Simulation summary

Calculations on an Ag substitutional on Na (site 1 of 2) in Na2LiTlCl6 (space group R3) (1 in 6) with HISS yield a calculated widest band gap in the vicinity of the Fermi level of 3.682 eV and a calculated highest occupied to lowest unoccupied eigenvalue gap of 3.682 eV.
With mBEEF, we obtain for InGa5Al2As8 (space group R3m) a calculated widest band gap in the vicinity of the Fermi level of 0.551 eV and a calculated highest occupied to lowest unoccupied eigenvalue gap of 0.551 eV.
With evGW@r2SCAN, we obtain for a Na substitutional on Ag in tetragonal silver indium selenide (1 in 8) a calculated widest band gap in the vicinity of the Fermi level of 0.716 eV and a calculated highest occupied to lowest unoccupied eigenvalue gap of 0.716 eV. As measured, undoped AgInSe2 (I-42d) has a band gap of 1.2 eV.
Calculations on hexagonal lanthanum oxide with RS-DDH yield a calculated widest band gap in the vicinity of the Fermi level of 5.838 eV and a calculated highest occupied to lowest unoccupied eigenvalue gap of 5.838 eV. When it is measured, the band gap is 5.8 eV (hexagonal).